Relaxed structures from a DFT study of Cr on Si's site at the C core of the Frank partial of vacancy type in SiC (P63mc)

They can include metastable forms and reference structures, such as a clean host or a free molecule. Learned potentials proposed many of the starting structures, and made any amorphous part.

The defect in the dipole's cell (C360CrSi359, net moment 2 μB), relaxed in r2SCAN:
720
Lattice="15.9459 -19.0004 0.0069 16.0182 19.0004 0.1043 0 0 12.3107" pbc="T T T"
C 15.935 -9.073 0.031
Si 19.473 -8.435 0.049
C 21.252 -8.997 0.052
C 14.193 -6.486 0.05
C 19.48 -6.547 0.071
Si 15.98 -5.928 0.068
Si 21.235 -5.866 0.074
C 16.026 -4.057 0.104
C 21.251 -3.999 0.094
C 10.701 -3.71 0.066
Si 17.791 -3.436 0.109
Si 12.536 -3.325 0.103
C 17.867 -1.563 0.149
Si 21.356 -0.914 0.15
C 9.021 2.882 0.101
Si 10.73 3.739 0.14
Si 21.249 3.99 0.146
Si 16.032 4.058 0.149
C 10.698 5.609 0.109
Si 7.126 5.745 0.064
C 16.012 5.932 0.121
C 21.277 5.851 0.106
Si 12.46 6.377 0.114
Si 17.772 6.571 0.114
C 7.129 7.654 0.064
C 12.471 8.257 0.094
C 17.769 8.464 0.09
Si 10.662 8.682 0.084
Si 15.993 9.079 0.09
C 10.664 10.565 0.064
C 12.655 -1.496 0.185
Si 16.126 -0.932 0.158
Si 10.94 -0.816 0.209
C 16.12 0.932 0.189
C 11.012 0.962 0.245
Si 14.381 1.554 0.199
Si 19.538 1.551 0.22
C 14.294 3.414 0.156
C 19.493 3.422 0.154
C 21.275 0.916 0.303
Cr 9.029 0.881 0.49
Si 6.378 0.247 1.288
C 25.258 0.46 1.345
C 7.99 -3.331 1.429
C 2.63 -2.901 1.448
Si 4.46 -2.309 1.427
C 4.507 -0.356 1.357
Si 0.792 0.324 1.429
C 16.786 -16.753 1.472
C 18.621 -14.202 1.523
C 13.234 -14.037 1.502
Si 15.033 -13.488 1.514
Si 20.411 -13.521 1.55
C 15.043 -11.57 1.543
C 9.731 -11.098 1.519
Si 13.287 -10.822 1.537
C 7.944 -8.388 1.504
Si 11.513 -8.146 1.54
C 6.161 -5.68 1.481
Si 7.966 -5.235 1.471
Si 24.227 -1.104 1.539
C 30.895 -0.306 1.539
Si 27.186 0.532 1.479
C 6.361 2.277 1.494
Si 2.669 2.877 1.474
C 20.403 -11.591 1.575
Si 18.609 -10.997 1.563
C 18.598 -9.097 1.581
C 13.265 -8.929 1.555
C 23.925 -8.748 1.6
Si 16.83 -8.456 1.577
Si 22.119 -8.307 1.596
C 16.843 -6.567 1.603
C 22.117 -6.438 1.61
C 11.517 -6.264 1.558
Si 18.609 -5.937 1.613
Si 13.336 -5.827 1.59
Si 23.865 -5.711 1.6
C 18.644 -4.063 1.641
C 13.39 -3.977 1.635
C 23.843 -3.891 1.598
Si 15.175 -3.414 1.647
Si 20.394 -3.404 1.641
Si 9.806 -3.011 1.604
Si 25.496 -2.976 1.592
C 29.11 -2.932 1.567
C 27.366 2.521 1.563
Si 29.188 3.026 1.576
Si 8.069 3.296 1.613
Si 23.878 3.8 1.577
C 8.037 5.217 1.615
C 23.934 5.647 1.589
Si 25.755 6.003 1.602
Si 9.784 6.097 1.638
Si 20.416 6.508 1.643
C 9.799 7.983 1.625
Si 7.984 8.373 1.604
C 15.125 8.424 1.633
C 20.418 8.39 1.622
Si 23.995 8.722 1.61
Si 13.331 8.943 1.629
Si 18.655 9.076 1.625
C 13.32 10.843 1.607
C 18.641 10.975 1.606
Si 11.511 11.299 1.601
Si 22.2 11.411 1.604
Si 16.858 11.633 1.604
C 11.496 13.215 1.589
C 16.841 13.556 1.584
Si 13.217 14.088 1.581
Si 18.638 14.172 1.579
Si 14.972 16.755 1.556
C 15.262 -1.549 1.692
C 20.487 -1.544 1.682
Si 13.531 -0.907 1.715
Si 18.727 -0.936 1.691
C 13.546 0.933 1.744
C 18.693 0.928 1.748
Si 16.955 1.563 1.726
C 11.679 3.333 1.698
C 16.896 3.44 1.691
C 22.093 3.359 1.689
Si 13.408 3.992 1.69
Si 18.642 4.056 1.688
C 13.374 5.845 1.659
C 18.642 5.932 1.657
Si 15.127 6.538 1.655
C 9.878 -1.159 1.782
Si 11.794 1.518 1.772
Si 22.167 1.514 1.88
C 8.663 -0.162 2.204
C 7.237 -0.627 2.689
Si 24.478 1.275 2.831
Si 7.15 -2.553 2.932
Si 3.567 0.305 2.928
C 14.042 -16.692 3.006
Si 15.875 -16.098 3.016
C 15.915 -14.173 3.049
Si 12.383 -13.297 3.045
Si 8.847 -7.852 3.044
C 8.83 -5.953 3.026
Si 5.301 -4.963 3.013
C 5.325 -3.029 2.979
C 1.72 -0.326 2.958
C 28.06 -0.269 3.041
C 3.591 2.235 3.006
Si 5.41 2.907 3.037
Si 17.715 -13.557 3.064
C 17.718 -11.638 3.094
C 12.384 -11.383 3.071
Si 15.943 -10.969 3.088
Si 21.267 -10.887 3.122
Si 10.638 -10.569 3.061
C 15.935 -9.073 3.109
C 21.253 -8.998 3.129
C 10.6 -8.678 3.072
Si 14.178 -8.364 3.101
Si 19.474 -8.435 3.126
Si 24.799 -8.041 3.14
C 14.193 -6.485 3.126
C 19.48 -6.547 3.149
C 24.799 -6.17 3.138
Si 15.98 -5.928 3.144
Si 10.657 -5.569 3.095
Si 26.521 -5.268 3.134
C 10.7 -3.7 3.142
Si 22.99 -3.317 3.136
C 26.492 -3.337 3.128
Si 28.158 -2.333 3.101
C 23.153 -1.42 3.11
Si 29.961 0.356 3.075
C 24.699 3.093 3.094
Si 26.544 3.325 3.112
C 5.388 4.868 3.082
C 26.602 5.247 3.136
Si 7.124 5.743 3.14
Si 23.075 6.329 3.14
C 7.129 7.652 3.141
C 23.077 8.203 3.147
C 10.664 10.564 3.142
C 21.302 10.844 3.146
C 15.975 10.982 3.147
Si 14.174 11.553 3.142
Si 19.534 11.581 3.143
C 14.147 13.495 3.123
C 19.52 13.498 3.123
Si 15.928 14.187 3.119
C 15.903 16.117 3.098
Si 17.727 16.749 3.088
Si 21.235 -5.866 3.152
C 16.026 -4.057 3.179
C 21.251 -4 3.171
Si 17.791 -3.436 3.185
Si 12.541 -3.329 3.178
C 17.866 -1.563 3.224
Si 16.124 -0.933 3.232
Si 21.356 -0.914 3.227
C 8.99 2.872 3.2
C 14.294 3.413 3.234
C 19.494 3.422 3.231
Si 10.738 3.752 3.224
Si 21.249 3.99 3.223
Si 16.032 4.057 3.226
C 10.691 5.61 3.191
C 16.012 5.931 3.198
C 21.277 5.851 3.184
Si 12.46 6.377 3.193
Si 17.771 6.571 3.192
C 12.47 8.256 3.172
C 17.769 8.463 3.168
Si 10.661 8.682 3.162
Si 21.321 8.954 3.157
Si 15.992 9.078 3.167
C 12.668 -1.503 3.254
Si 10.954 -0.856 3.294
C 16.117 0.932 3.263
Si 14.378 1.553 3.272
Si 19.538 1.551 3.297
C 11.027 0.927 3.353
C 21.275 0.916 3.38
Si 9.214 1.039 3.502
Si 6.33 0.207 4.333
C 4.48 -0.368 4.438
C 25.258 0.46 4.423
Si 7.967 -5.233 4.55
C 7.991 -3.33 4.502
C 2.621 -2.907 4.528
Si 4.446 -2.318 4.506
Si 0.789 0.323 4.508
C 16.784 -16.754 4.55
C 18.62 -14.202 4.6
C 13.234 -14.037 4.579
Si 15.033 -13.488 4.592
Si 20.409 -13.52 4.627
C 15.043 -11.57 4.621
C 9.731 -11.099 4.597
Si 18.609 -10.997 4.64
Si 13.287 -10.821 4.614
C 13.265 -8.929 4.632
C 7.944 -8.388 4.582
Si 11.513 -8.146 4.616
C 11.517 -6.262 4.633
C 6.161 -5.681 4.559
C 29.109 -2.933 4.645
Si 24.226 -1.104 4.617
C 30.893 -0.306 4.617
Si 27.186 0.531 4.557
C 6.349 2.276 4.564
C 27.367 2.521 4.641
Si 2.666 2.877 4.552
Si 14.971 16.754 4.634
C 20.403 -11.59 4.652
C 18.598 -9.097 4.659
C 23.925 -8.747 4.678
Si 16.83 -8.456 4.654
Si 22.118 -8.306 4.673
C 16.843 -6.567 4.68
C 22.117 -6.438 4.688
Si 18.609 -5.937 4.69
Si 13.337 -5.829 4.667
Si 23.865 -5.711 4.678
C 18.644 -4.063 4.718
C 13.393 -3.979 4.711
C 23.843 -3.891 4.675
Si 15.178 -3.415 4.723
Si 20.394 -3.404 4.718
Si 9.81 -3.009 4.688
Si 25.496 -2.976 4.67
Si 29.189 3.026 4.654
Si 8.038 3.31 4.712
Si 23.878 3.8 4.654
C 8.031 5.219 4.696
C 23.934 5.646 4.666
C 13.373 5.843 4.737
C 18.642 5.931 4.734
Si 25.755 6.003 4.68
Si 9.779 6.1 4.721
Si 15.127 6.537 4.733
Si 20.416 6.507 4.721
C 9.798 7.983 4.704
Si 7.983 8.374 4.682
C 15.124 8.424 4.711
C 20.418 8.39 4.7
Si 23.995 8.722 4.688
Si 13.33 8.942 4.707
Si 18.655 9.075 4.704
C 13.32 10.842 4.685
C 18.64 10.973 4.686
Si 11.511 11.299 4.679
Si 22.2 11.411 4.683
Si 16.857 11.632 4.682
C 11.496 13.215 4.667
C 16.838 13.554 4.663
Si 13.217 14.088 4.659
Si 18.634 14.168 4.657
C 15.268 -1.551 4.768
C 20.488 -1.544 4.759
Si 13.539 -0.912 4.791
Si 18.728 -0.937 4.767
C 13.561 0.929 4.822
C 18.693 0.928 4.824
Si 16.955 1.563 4.801
C 11.68 3.324 4.775
C 16.897 3.439 4.768
C 22.093 3.359 4.766
Si 13.412 3.992 4.767
Si 18.642 4.055 4.765
C 9.937 -1.176 4.875
Si 11.822 1.51 4.868
Si 22.167 1.514 4.958
C 8.759 -0.074 5.155
C 7.28 -0.564 5.714
Si 24.478 1.275 5.909
Si 7.176 -2.516 5.994
C 1.716 -0.327 6.039
Si 3.561 0.302 6.008
C 14.042 -16.692 6.084
Si 15.875 -16.098 6.095
C 15.915 -14.173 6.127
Si 17.715 -13.557 6.142
Si 12.383 -13.297 6.123
C 12.385 -11.383 6.149
Si 10.638 -10.569 6.139
C 10.6 -8.678 6.149
Si 8.847 -7.851 6.121
C 8.831 -5.953 6.103
Si 5.31 -4.952 6.09
C 5.342 -3.009 6.054
C 28.06 -0.269 6.119
C 3.587 2.234 6.083
Si 5.406 2.905 6.111
C 17.718 -11.638 6.172
Si 15.943 -10.969 6.166
Si 21.265 -10.885 6.2
C 15.935 -9.073 6.186
C 21.252 -8.997 6.207
Si 14.178 -8.365 6.178
Si 19.473 -8.435 6.204
Si 24.798 -8.04 6.218
C 14.194 -6.487 6.203
C 19.479 -6.546 6.226
C 24.799 -6.169 6.216
Si 15.98 -5.928 6.222
Si 21.234 -5.866 6.229
Si 10.659 -5.571 6.173
Si 26.521 -5.268 6.212
C 21.251 -3.999 6.249
C 10.706 -3.707 6.22
Si 22.989 -3.317 6.213
C 26.492 -3.337 6.206
Si 28.158 -2.333 6.179
C 23.153 -1.42 6.188
Si 29.962 0.356 6.154
C 24.699 3.093 6.172
Si 26.544 3.325 6.19
C 5.385 4.869 6.16
C 26.603 5.248 6.214
Si 7.119 5.747 6.221
Si 23.075 6.329 6.217
C 7.128 7.655 6.219
C 23.077 8.203 6.225
C 12.469 8.255 6.25
C 17.769 8.463 6.247
Si 10.661 8.683 6.24
Si 21.321 8.954 6.235
Si 15.992 9.078 6.246
C 10.663 10.565 6.22
C 21.303 10.845 6.224
C 15.974 10.982 6.225
Si 14.174 11.553 6.22
Si 19.537 11.584 6.221
C 14.146 13.494 6.201
C 19.526 13.504 6.2
Si 15.927 14.187 6.198
C 15.901 16.117 6.177
Si 17.724 16.748 6.168
C 16.028 -4.058 6.256
Si 17.792 -3.437 6.263
Si 12.546 -3.334 6.255
C 17.87 -1.564 6.301
C 12.687 -1.509 6.335
Si 16.129 -0.934 6.309
Si 21.356 -0.914 6.305
C 16.125 0.931 6.34
C 8.991 2.867 6.276
C 14.296 3.412 6.31
C 19.494 3.421 6.309
Si 10.737 3.75 6.303
Si 21.249 3.989 6.301
Si 16.034 4.057 6.303
C 10.691 5.608 6.267
C 16.012 5.931 6.276
C 21.277 5.85 6.261
Si 12.46 6.377 6.271
Si 17.772 6.571 6.27
Si 10.977 -0.865 6.379
C 11.046 0.923 6.437
Si 14.389 1.552 6.351
Si 19.538 1.551 6.374
C 21.275 0.916 6.457
Si 9.228 1.029 6.566
Si 6.358 0.232 7.394
C 4.496 -0.359 7.51
C 25.258 0.46 7.501
C 16.785 -16.754 7.629
C 6.164 -5.676 7.636
Si 7.969 -5.226 7.624
C 7.998 -3.318 7.573
C 2.627 -2.902 7.604
Si 4.456 -2.307 7.581
Si 0.792 0.323 7.588
Si 27.186 0.531 7.635
C 6.353 2.285 7.641
Si 2.667 2.876 7.631
C 18.62 -14.202 7.678
C 13.234 -14.037 7.657
Si 15.033 -13.488 7.67
Si 20.409 -13.52 7.706
C 15.043 -11.57 7.699
C 20.402 -11.589 7.73
C 9.732 -11.098 7.674
Si 18.609 -10.997 7.718
Si 13.287 -10.822 7.692
C 18.598 -9.096 7.737
C 13.266 -8.93 7.71
Si 16.829 -8.456 7.732
C 7.945 -8.388 7.659
Si 11.514 -8.148 7.694
C 11.519 -6.267 7.71
Si 13.339 -5.831 7.745
Si 25.496 -2.976 7.748
C 29.109 -2.933 7.723
Si 24.226 -1.104 7.694
C 30.895 -0.306 7.697
C 27.366 2.521 7.719
Si 29.189 3.026 7.732
Si 23.878 3.8 7.732
C 23.934 5.646 7.744
C 11.496 13.215 7.744
C 16.841 13.556 7.74
Si 13.217 14.088 7.737
Si 18.638 14.173 7.734
Si 14.971 16.755 7.713
C 23.924 -8.746 7.755
Si 22.118 -8.306 7.751
C 16.842 -6.566 7.758
C 22.116 -6.437 7.765
Si 18.608 -5.936 7.769
Si 23.865 -5.711 7.756
C 18.643 -4.063 7.796
C 13.397 -3.982 7.789
C 23.842 -3.891 7.753
Si 15.181 -3.417 7.801
Si 20.394 -3.405 7.796
Si 9.817 -3.01 7.763
C 15.278 -1.553 7.847
C 20.487 -1.544 7.838
Si 18.727 -0.937 7.846
Si 8.043 3.312 7.789
C 16.898 3.439 7.846
C 22.093 3.359 7.844
Si 13.415 3.993 7.845
Si 18.643 4.055 7.843
C 8.031 5.221 7.772
C 13.375 5.844 7.814
C 18.643 5.931 7.812
Si 25.755 6.004 7.757
Si 9.779 6.101 7.798
Si 15.128 6.538 7.811
Si 20.416 6.508 7.798
C 9.798 7.985 7.78
Si 7.983 8.376 7.759
C 15.125 8.424 7.789
C 20.418 8.39 7.778
Si 23.995 8.723 7.765
Si 13.33 8.943 7.785
Si 18.656 9.077 7.781
C 13.32 10.843 7.763
C 18.641 10.976 7.763
Si 11.511 11.299 7.757
Si 22.202 11.414 7.76
Si 16.858 11.633 7.76
C 9.948 -1.176 7.948
Si 13.553 -0.913 7.869
C 13.575 0.929 7.9
C 18.695 0.927 7.903
Si 11.839 1.513 7.946
Si 16.957 1.562 7.881
C 11.685 3.326 7.85
Si 22.166 1.514 8.035
C 8.769 -0.064 8.21
C 7.287 -0.553 8.784
Si 24.478 1.275 8.987
C 5.348 -3.004 9.13
Si 7.182 -2.509 9.066
C 1.728 -0.324 9.118
Si 3.581 0.305 9.085
C 14.042 -16.691 9.162
Si 15.876 -16.098 9.173
C 15.915 -14.173 9.205
Si 17.715 -13.557 9.22
Si 12.383 -13.297 9.2
C 12.384 -11.383 9.227
Si 15.943 -10.969 9.243
Si 10.638 -10.569 9.216
C 10.6 -8.677 9.227
Si 8.847 -7.85 9.198
C 8.832 -5.95 9.18
Si 10.662 -5.576 9.248
Si 5.313 -4.948 9.167
C 28.06 -0.269 9.197
Si 29.962 0.356 9.231
C 3.593 2.236 9.162
Si 5.412 2.909 9.188
C 24.699 3.093 9.249
C 5.387 4.87 9.237
Si 17.731 16.751 9.246
C 17.718 -11.637 9.25
Si 21.265 -10.885 9.277
C 15.935 -9.073 9.264
C 21.251 -8.996 9.285
Si 14.178 -8.364 9.257
Si 19.473 -8.434 9.282
Si 24.798 -8.04 9.296
C 14.193 -6.486 9.283
C 19.479 -6.546 9.304
C 24.799 -6.169 9.294
Si 15.98 -5.928 9.301
Si 21.234 -5.866 9.307
Si 26.521 -5.268 9.29
C 16.027 -4.057 9.337
C 21.251 -3.999 9.327
C 10.712 -3.715 9.292
Si 17.791 -3.437 9.342
Si 12.551 -3.336 9.332
Si 22.989 -3.317 9.291
C 26.492 -3.337 9.284
Si 28.158 -2.333 9.257
C 23.153 -1.42 9.266
C 8.998 2.872 9.349
Si 26.544 3.325 9.267
C 26.602 5.248 9.292
C 10.692 5.612 9.342
Si 7.121 5.75 9.298
C 21.277 5.851 9.339
Si 23.075 6.329 9.295
Si 12.461 6.379 9.348
Si 17.772 6.572 9.347
C 7.127 7.657 9.295
C 23.077 8.204 9.302
C 12.47 8.257 9.327
C 17.77 8.464 9.324
Si 10.661 8.683 9.318
Si 21.322 8.956 9.312
Si 15.993 9.08 9.323
C 10.663 10.565 9.297
C 21.304 10.847 9.301
C 15.975 10.983 9.303
Si 14.175 11.554 9.298
Si 19.538 11.586 9.298
C 14.148 13.496 9.279
C 19.529 13.507 9.278
Si 15.929 14.189 9.275
C 15.905 16.119 9.255
C 17.869 -1.564 9.382
C 12.699 -1.512 9.409
Si 10.998 -0.866 9.443
Si 16.128 -0.934 9.392
Si 21.356 -0.914 9.383
C 16.126 0.931 9.421
Si 14.391 1.553 9.433
C 14.299 3.413 9.388
C 19.493 3.421 9.387
Si 10.743 3.756 9.379
Si 21.249 3.989 9.379
Si 16.035 4.058 9.381
C 16.013 5.932 9.353
C 11.064 0.921 9.504
C 21.275 0.916 9.535
Si 19.538 1.551 9.453
Si 9.257 1.044 9.625
Si 6.387 0.257 10.483
C 4.522 -0.356 10.595
C 25.258 0.46 10.579
C 16.787 -16.753 10.706
C 13.234 -14.037 10.735
Si 15.033 -13.488 10.748
C 7.945 -8.387 10.736
C 6.165 -5.674 10.713
Si 7.969 -5.225 10.702
C 8.001 -3.314 10.653
C 2.635 -2.899 10.683
Si 4.466 -2.304 10.659
Si 0.795 0.324 10.664
Si 27.186 0.532 10.712
C 6.364 2.287 10.719
Si 2.669 2.877 10.708
C 18.621 -14.202 10.756
Si 20.411 -13.521 10.784
C 15.043 -11.57 10.777
C 20.403 -11.59 10.808
C 9.731 -11.098 10.752
Si 18.609 -10.997 10.796
Si 13.287 -10.822 10.77
C 18.598 -9.097 10.814
C 13.266 -8.929 10.788
C 23.925 -8.747 10.833
Si 16.83 -8.456 10.81
Si 22.118 -8.306 10.829
Si 11.514 -8.147 10.773
C 16.842 -6.567 10.836
C 22.117 -6.438 10.843
C 11.517 -6.265 10.79
Si 18.608 -5.936 10.847
Si 13.337 -5.828 10.825
Si 23.865 -5.711 10.833
C 23.843 -3.891 10.831
Si 9.826 -3.028 10.83
Si 25.496 -2.976 10.825
C 29.11 -2.932 10.8
Si 24.226 -1.104 10.772
C 30.896 -0.305 10.773
C 27.366 2.521 10.796
Si 29.188 3.027 10.81
Si 23.878 3.8 10.81
C 8.033 5.227 10.844
C 23.934 5.647 10.822
Si 25.755 6.004 10.835
Si 7.984 8.374 10.837
Si 23.995 8.723 10.843
C 13.32 10.843 10.84
C 18.642 10.977 10.841
Si 11.511 11.299 10.834
Si 22.202 11.414 10.837
Si 16.859 11.635 10.838
C 11.496 13.215 10.822
C 16.843 13.558 10.818
Si 13.217 14.089 10.814
Si 18.641 14.175 10.812
Si 14.973 16.756 10.79
C 18.643 -4.063 10.875
C 13.392 -3.978 10.872
Si 15.177 -3.415 10.882
Si 20.394 -3.405 10.875
C 15.267 -1.551 10.93
C 20.488 -1.544 10.916
Si 18.728 -0.937 10.925
Si 8.065 3.312 10.876
C 11.69 3.337 10.921
C 16.897 3.439 10.925
C 22.093 3.359 10.922
Si 13.415 3.996 10.921
Si 18.642 4.055 10.921
C 13.377 5.847 10.891
C 18.642 5.932 10.89
Si 9.782 6.101 10.877
Si 15.128 6.539 10.888
Si 20.416 6.508 10.876
C 9.799 7.985 10.858
C 15.126 8.425 10.866
C 20.418 8.391 10.855
Si 13.331 8.943 10.862
Si 18.656 9.078 10.859
C 9.964 -1.202 10.99
Si 13.539 -0.907 10.955
C 13.567 0.933 10.978
C 18.694 0.928 10.982
Si 11.825 1.525 11.026
Si 16.956 1.563 10.961
Si 22.166 1.514 11.113
C 8.825 -0.132 11.189
C 7.385 -0.523 11.879
Si 24.478 1.275 12.065
C 14.043 -16.691 12.239
Si 15.876 -16.098 12.25
Si 5.317 -4.947 12.245
C 5.36 -2.994 12.208
Si 7.202 -2.514 12.163
C 1.727 -0.324 12.193
Si 3.578 0.307 12.161
C 3.595 2.236 12.239
C 15.915 -14.173 12.282
Si 17.715 -13.557 12.298
Si 12.383 -13.297 12.278
C 17.718 -11.638 12.328
C 12.384 -11.383 12.304
Si 15.943 -10.969 12.321
Si 10.638 -10.569 12.294
C 10.6 -8.677 12.305
Si 14.178 -8.364 12.334
Si 8.846 -7.851 12.276
C 8.829 -5.952 12.257
Si 10.658 -5.574 12.33
Si 28.158 -2.333 12.334
C 23.153 -1.42 12.343
C 28.06 -0.269 12.274
Si 29.962 0.356 12.308
Si 5.416 2.903 12.266
C 24.699 3.093 12.327
Si 26.544 3.325 12.345
C 5.39 4.866 12.316
C 15.905 16.119 12.331
Si 17.73 16.751 12.322
Si 21.267 -10.886 12.355
Si 24.799 -8.041 12.373
C 24.799 -6.169 12.371
Si 26.521 -5.268 12.367
Si 22.989 -3.317 12.369
C 26.492 -3.337 12.361
C 26.602 5.248 12.369
Si 23.075 6.329 12.372
C 23.077 8.204 12.38
Si 21.322 8.955 12.39
C 21.304 10.845 12.378
C 15.975 10.983 12.38
Si 14.175 11.554 12.375
Si 19.539 11.587 12.376
C 14.148 13.496 12.356
C 19.531 13.51 12.356
Si 15.929 14.189 12.352
